Calculated properties

monoclinic ZrO<sub>2</sub>, defect pair of substitutional calcium on the zirconium site and substitutional chlorine on the oxygen site, charge -2, spin 1/2, on the O site with 3 Zr at a mean 2.09 Å, about C1 symmetry, nucleus: Zr with 6 O at 2.05 to 2.29 Å and 1 Cl at 2.47 Å, with the most spin
functional: PBEsol on HSE06 geometries
remark: hardly checked against measurements for such a metal; much of the isotropic part may be the PAW potential's error; the isotropic part is numerically unsure by about 3 MHz; the orbital term is left out, and may be large; the isotropic part lacks core polarization
isotropic ⁹¹Zr hyperfine coupling a: 29.1 MHz